Computed values

Al1 Ba2 Zn2 (space group C2/m, monoclinic)
functional: MACE-MPA-0 (machine-learned potential)
lowest zone-center optical phonon frequency (negative if imaginary): 40.15 cm⁻¹

Al1 Pd2 Y3 (space group P4/mmm, tetragonal)
functional: DFT (PBEsol)
lowest zone-center optical phonon frequency (negative if imaginary): 68.56 cm⁻¹

Cu2 Nb3 (space group I4/mmm, tetragonal)
functional: DFT (PBEsol)
lowest zone-center optical phonon frequency (negative if imaginary): 104.6 cm⁻¹

Al6 Cu1 Rh5 (space group Immm, orthorhombic)
functional: DFT (PBEsol)
lowest zone-center optical phonon frequency (negative if imaginary): 84.35 cm⁻¹

In1 Mn1 Sc1 Se3 (space group Cmcm, orthorhombic)
functional: DFT (PBEsol)
remark: not the ground state
lowest zone-center optical phonon frequency (negative if imaginary): 20.52 cm⁻¹

As1 Cl1 Te1 (space group P3m1, trigonal)
functional: PET-MAD-S 1.6+D3(BJ) (machine-learned potential)
lowest zone-center optical phonon frequency (negative if imaginary): 83.10 cm⁻¹

Mg1 Pb1 S2 (space group C2/m, monoclinic)
functional: DFT (PBEsol)
lowest zone-center optical phonon frequency (negative if imaginary): 39.06 cm⁻¹

Al1 Co1 Cu1 Ni1 (space group F-43m, cubic)
functional: MACE-MPA-0 (machine-learned potential)
lowest zone-center optical phonon frequency (negative if imaginary): 182.6 cm⁻¹

Hf1 N4 Ti4 (space group I4/m, tetragonal)
functional: DFT (PBEsol)
lowest zone-center optical phonon frequency (negative if imaginary): 151.0 cm⁻¹

Os1 P4 Ru1 (space group P2/m, monoclinic)
functional: SevenNet-0 (machine-learned potential)
lowest zone-center optical phonon frequency (negative if imaginary): 76.96 cm⁻¹

NaBaAgSnSe4 (space group I-4)
functional: PET-MAD-S 1.6 (machine-learned potential)
lowest zone-center optical phonon frequency (negative if imaginary): 33.48 cm⁻¹

HfTiS4 (space group C2/m)
functional: PET-MAD-S 1.6+D3(BJ) (machine-learned potential)
lowest zone-center optical phonon frequency (negative if imaginary): 75.16 cm⁻¹

Ga1 In8 Sn6 (space group R-3, rhombohedral)
functional: PET-OMAD-S (machine-learned potential)
lowest zone-center optical phonon frequency (negative if imaginary): 19.94 cm⁻¹

NaPdTl2F6 (space group I4/mmm)
functional: DFT (PBEsol)
lowest zone-center optical phonon frequency (negative if imaginary): -34.35 cm⁻¹

Mg2 Pt3 Ta1 (space group P4/mmm, tetragonal)
functional: DFT (PBEsol)
lowest zone-center optical phonon frequency (negative if imaginary): 62.22 cm⁻¹

F8 Hf1 Sn2 (space group C2/m, monoclinic)
functional: rVV10
lowest zone-center optical phonon frequency (negative if imaginary): 60.95 cm⁻¹